Computed values

formula  system  theory  remark  result
OSG (SiCOH) with a Si-CH$_2$-Si to Si-O-Si ratio of 1:3 (Si$_{32}$C$_{16}$O$_{48}$H$_{32}$ cell)  reaction Si-C + HCl → Si-Cl + H-C of one molecule with one Si-C bond, before exposure to the molecule, at one typical 1.85 Å bond joining the target Si (neighbors: 2 O, 2 C) to the leaving C (neighbors: 2 H, 2 Si, angles to this bond 110°, 110° and 111°)  r2SCAN+rVV10  the glass is a bond-switching model  net atomic charge on the attacked Si (Bader) 3.03 e; partial charge (Bader) on the leaving C -1.45 e
wurtzite CoO(0001) with 5.7 bridging OH per nm² (a model of native cobalt oxide)  reaction MoCl5 → MoCl4* + Cl* at a full inhibitor layer of aniline (bound by aniline + OH* → C6H6N* + H2O; 3.6 per nm²), slab cell with a surface area of 1.40 nm²  r2SCAN+rVV10  not checked against measurements; its electronic state is in doubt; the top may be a constrained point on the way into the layer  E$_{TS}$ − E(separated reactants) -1.36 eV; change in transition-state energy due to the inhibitor (inhibited − uninhibited, most favorable site on each) 2.72 eV
Al-doped rutile TiO$_2$ with 1 Al replacing Ti and 1 interstitial H per 8 formula units  lowest-energy configuration found, (110) film under 0% biaxial strain, space group P1, ideal rutile axes with a ≤ b  LDA  the same calculation in r2SCAN+rVV10 missed its lab check; the cell is polar, so this may be a frozen ferroelectric's response; r2SCAN+rVV10 missed a lab check of how strain shifts anatase's soft mode; undoped rutile TiO2 comes out much too soft  soft-mode frequency (E ∥ a) 48 1/cm; soft-mode frequency along the b axis 48 1/cm; soft phonon frequency for polarization along c 110 1/cm; soft-mode fraction of the ionic dielectric constant along a 0.32; soft-mode fraction of the ionic dielectric constant along b 0.35; ratio of the soft-mode dielectric strength to the ionic permittivity along c 0.20
In/Nb co-doped tetragonal ZrO$_2$ (P42/nmc) with 6.25% In and 6.25% Nb on the cation sites  stress-free, Zr$_{28}$In$_2$Nb$_2$O$_{64}$ SQS supercell, one configuration  r2SCAN+rVV10  this method missed its lab check  energy relative to the polar orthorhombic Pca2_1 phase 27.4 meV per formula unit